DFT results

Task: estimate the r2SCAN+rVV10 result for Fm-3m NbN(100) on Pnma GeS(100) (remark: this method failed a lab check: work of separation).
Answer: W_sep 0.919 J m⁻²

Task: estimate the DFT-PBEsol result for Zr2CuAl5 (Pbam) (partner: Mg(0001)).
Answer: PBEsol work of adhesion Wad of the interface with Mg(0001) 1.96 J m⁻²

Task: estimate the r2SCAN+rVV10 with HSE06 band edges result for tetragonal FeNi(100) deposited on tetragonal CdSnAs2(110) (remark: this method failed a lab check: a barrier's change between two metals on one substrate).
Answer: n-SBH -0.336 eV and p-SBH 0.528 eV

Task: estimate the r2SCAN+rVV10 with HSE06 band edges result for rhombohedral Al6Ge5(11-20) on a rhombohedral Ba2NF(0001) substrate.
Answer: VBO (Al6Ge5 relative to Ba2NF) 0.470 eV and CBO (Al6Ge5 relative to Ba2NF) -0.562 eV

Q: What does DFT-r2SCAN give for Hf5BN4 (I4/m)?
A: The net magnetization is 0.00 μB per atom.

Task: estimate the r2SCAN+rVV10 result for eulytine-type Bi4Ge3O12(100) with a bct In(001) overlayer.
Answer: minimum interfacial distance 2.15 Å and dipole-induced potential shift at the interface -1.09 eV

Task: estimate the r2SCAN+rVV10 result for orthorhombic ZrSi(001) with an α-Al(111) overlayer, lattice match 2.
Answer: W_sep 2.39 J m⁻², minimum interfacial distance 2.62 Å and interfacial contact potential 0.563 eV

Task: estimate the r2SCAN+rVV10 result for hexagonal CdS(11-20) with a Nowotny–Juza LiZnN(100) overlayer.
Answer: W_sep 0.865 J m⁻², minimum interfacial distance 2.14 Å and dipole-induced potential shift at the interface -1.23 eV

Q: What does r2SCAN+rVV10 with HSE06 band edges give for Fm-3m Ag(111) on R-3m CuGaO2(11-20), fit 3 (remark: this method failed a lab check: a barrier's change between two metals on one substrate)?
A: The n-SBH is 1.25 eV and the p-SBH is 1.19 eV.

Q: What does r2SCAN+rVV10 with HSE06 band edges give for α-Al(100) deposited on β-TeO3(11-20), lattice match 2 (remark: this method failed a lab check: a barrier's change between two metals on one substrate)?
A: The n-SBH is -0.407 eV and the p-SBH is 3.55 eV.

Q: What does r2SCAN with hybrid band edges give for the a-Al0.9Nb0.1O1.6/4H-SiC insulator-semiconductor interface (remark: a learned potential made the glass; this method failed a lab check: barrier for electrons)?
A: The CBO (Al0.9Nb0.1O1.6 relative to 4H-SiC) is 0.729 eV.

Q: What does r2SCAN+rVV10 with HSE06 band edges give for Fm-3m SrTe(100) on P42/mnm SnO2(110), fit 2?
A: The VBO (SrTe relative to SnO2) is 3.05 eV and the CBO (SrTe relative to SnO2) is 2.39 eV.